First-principles data

orthorhombic Y6RuRh5 [Cmmm], neutral ruthenium-on-yttrium antisite defect (next to 6 Rh and 2 Ru), relative to the pure elements, supercell of 36 atoms by DFT (r2SCAN) -> E_form 3.55 eV